Formula; Symmetry; System; Method; Mean nearest-neighbour distance [angstrom]; Film thickness (nucleus to nucleus) [angstrom]; Closest atom–atom distance [angstrom]
ZrPd5In4; P4/mmm; (101) surface, 9.8 Å film; PBEsol; 2.738; 8.899; 2.670